According to ωB97X-D3(BJ), the gas-phase conversion of Ta(CH3)3Cl2 to Ta(CH3O)(CH3)2Cl2 via protonolysis by CH3OH with release of CH4 has a Ta-O bond length in the first product (bond formed by the reaction) of 1.85 angstrom, a BO_Mayer(Ta–O) of the new bond in product 1 of 1.21, a Hirshfeld charge of Ta in the first product of 0.69 e, a distance between the newly bonded H and C atoms in the second product of 1.10 angstrom and a Mayer bond order (MBO) of the newly formed H–C bond in the second product of 1.00. According to B3LYP-D4/C-PCM, the first intermediate for Ta-O bond breaking with aqueous HF2⁻ as the etching species (Ta2O5 represented by the TaO(OH)2-OTaO(OH)2 cluster) (no further explicit waters, etchant at 1 mol/L, a path on which the metal first binds the new group; at this point: with the bond whole and a new group other than water on the metal) has a tantalum–oxygen separation along the bond to the leaving group of 1.963 angstrom, a new-bond length d(Ta–F) of 1.954 angstrom and a new bond–leaving group bond angle of 89 deg. According to B3LYP-D4/C-PCM, the first transition state in the aqueous cleavage of the Ta-O bond of TaO(OH)2-OTaO(OH)2 (a cluster model of Ta2O5) by HF (1 further explicit water, etchant at 1 mol/L, a path on which the metal first binds the new group; at this point: Ta-F forms and H transfer) has a tantalum–oxygen separation along the bond to the leaving group of 1.912 angstrom, an absolute value of the imaginary frequency of 52 cm⁻¹, a length of the forming Ta–F bond of 3.216 angstrom and a ∠(incoming group···central atom–leaving group) of 75 deg. According to B3LYP-D4/C-PCM, the fifth transition state in the aqueous cleavage of the Ta-O bond of TaO(OH)2-OTaO(OH)2 (a cluster model of Ta2O5) by HF2⁻ (3 further explicit waters, etchant at 1 mol/L, a path on which the metal first binds the new group; at this point: Ta-O breaks) has a tantalum–oxygen separation along the bond to the leaving group of 3.313 angstrom and an absolute value of the imaginary frequency of 39 cm⁻¹.